Computed values

crystal	space group	functional	calculated min. direct gap [eV]
Ga$_4$SeS$_5$	P1	HSE06	2.55